Compound, Functional, Remark, Result
isolated Rh adatom at an Ge-alloyed B-type step edge on Rh(111) (Ge in alternate edge sites), transition-state theory on PBEsol, "the same calculation in r2SCAN+rVV10 missed its lab check on barriers; the adatom is metastable, as it's lower once it enters or rearranges the surface; the added element's arrangement is assumed", single-path rate of terrace migration by hopping at 25 °C 1.1e+09 s⁻¹; single-path rate of terrace migration by hopping at 100 °C 5e+09 s⁻¹; single-path rate of terrace migration by hopping at 250 °C 2.8e+10 s⁻¹; single-path rate of terrace migration by hopping at 400 °C 7.4e+10 s⁻¹
isolated cobalt adatom at a B step on Co(0001), transition-state theory on RPBE, "the same calculation in r2SCAN+rVV10 missed its lab check on barriers; only a scale, as the barrier is under 3 kT", single-path rate of terrace migration by hopping at 250 °C 2.4e+11 s⁻¹; single-path rate of terrace migration by hopping at 400 °C 4.1e+11 s⁻¹
isolated Ni adatom at a close-packed step edge of Mo(110), transition-state theory on PBEsol with r2SCAN+rVV10's prefactor, the same calculation in r2SCAN+rVV10 missed its lab check on barriers, single-path rate of terrace migration by hopping at 25 °C 21000 s⁻¹; single-path rate of terrace migration by hopping at 100 °C 780000 s⁻¹; single-path rate of terrace migration by hopping at 250 °C 4.9e+07 s⁻¹; single-path rate of terrace migration by hopping at 400 °C 4.8e+08 s⁻¹
isolated Ir adatom at an Ni-alloyed B-type step edge on Ir(111) (Ni in alternate edge sites), transition-state theory on RPBE with PBEsol's prefactor, "the same calculation in r2SCAN+rVV10 missed its lab check on barriers; the adatom is metastable, as it's lower once it enters or rearranges the surface; the added element's arrangement is assumed", single-path rate of terrace migration by hopping at 25 °C 1.7e+06 s⁻¹; single-path rate of terrace migration by hopping at 100 °C 2.9e+07 s⁻¹; single-path rate of terrace migration by hopping at 250 °C 7.7e+08 s⁻¹; single-path rate of terrace migration by hopping at 400 °C 4.7e+09 s⁻¹
"a single Al adatom at a B step (with a triangular microfacet), with Sb in every second site of its edge, of Al(111)", transition-state theory on PBEsol with r2SCAN+rVV10's prefactor, "the same calculation in r2SCAN+rVV10 missed its lab check on barriers; the added element's arrangement is assumed; only a scale, as the barrier is under 3 kT", single-path rate of terrace migration by hopping at 25 °C 2.4e+11 s⁻¹; single-path rate of terrace migration by hopping at 100 °C 4.1e+11 s⁻¹; single-path rate of terrace migration by hopping at 250 °C 7.6e+11 s⁻¹; single-path rate of terrace migration by hopping at 400 °C 1.1e+12 s⁻¹
a single W adatom at a close-packed step of Cu(100), transition-state theory on r2SCAN+rVV10, "this method missed its lab check on barriers; the adatom is metastable, as it's lower once it enters or rearranges the surface; functionals disagree on its spin; the prefactor is assumed, and may be tenfold off", single-path rate of terrace migration by hopping at 25 °C 600 s⁻¹; single-path rate of terrace migration by hopping at 100 °C 50000 s⁻¹; single-path rate of terrace migration by hopping at 250 °C 7.9e+06 s⁻¹; single-path rate of terrace migration by hopping at 400 °C 1.3e+08 s⁻¹
"single Ru adatom at an Al-decorated B step of Ru(0001) (triangular microfacet, Al in every third edge site)", transition-state theory on r2SCAN+rVV10 with PBEsol's prefactor, this method missed its lab check on barriers; the program warned about an electronic state; functionals disagree on its spin; the slab's magnetism may be an artefact; the added element's arrangement is assumed, single-path rate of terrace migration by hopping at 25 °C 76 s⁻¹; single-path rate of terrace migration by hopping at 100 °C 10000 s⁻¹; single-path rate of terrace migration by hopping at 250 °C 2.9e+06 s⁻¹; single-path rate of terrace migration by hopping at 400 °C 6.5e+07 s⁻¹